Computed values

Cl substituting for O (next to 3 Lu) in Y2LuScO6 in P-6m2 (1 in 18) was studied in WC (remark: doubtful), where its net spin moment of the cell equals 0.313 μB and its largest spin moment on one atom equals 0.073 μB.